Calculations on ScAlO3 (R-3) (at 300 K) with r2SCAN meta-GGA yield a median phonon MFP for thermal transport of 46 nm, a median phonon group velocity (heat-carrying modes) of 5.3 km s⁻¹ and a thermal-conductivity-weighted median phonon lifetime of 8.0 ps.
With r2SCAN meta-GGA, we obtain for Ti7TaN8 (Fm-3m) (at 600 K) a median phonon MFP for thermal transport of 23 nm, a median phonon group velocity (heat-carrying modes) of 4.0 km s⁻¹ and a thermal-conductivity-weighted median phonon lifetime of 6.2 ps.